crystal & symmetry & system & theory & calculated smallest direct gap [eV] \\
\hline
Mg$_4$Mo$_3$WN$_8$ & Imm2, no. 44 & -1% biaxial strain in the (001) plane & GW (G0W0 from r²SCAN) & 2.139 \\
PdSnS2Te & C2/m & - & r2SCAN & 1.323 \\
AgRhGeS$_4$ & Imma, no. 74 & - & SCAN+rVV10 & 0.997 \\
C$_8$H$_8$ClNO$_6$ & P$\bar{1}$, no. 2 & at 4 GPa & HSEsol & 3.805 \\